Computed values

AgCu2SbTe4 (space group I-42m), neutral Ag vacancy, 40-atom cell by r²SCAN → average outward relaxation of the first-neighbor shell around the defect -0.158 Å, greatest distance moved by any host atom 0.166 Å
Zr₂TiGeO₈ (space group No. 21), neutral interstitial Ti (Tiᵢ), 48 atoms per supercell, pure elements as reference by r²SCAN (remark: doubtful) → defect formation enthalpy ΔH_f 0.45 eV
In₂ZrSe₃ (space group No. 11), nanosheet, number of layers: 2 by LDA → electron affinity χ 4.19 eV
Al₅P₃Sb₂ (space group No. 44) by ωB97X → calculated band gap 5.41 eV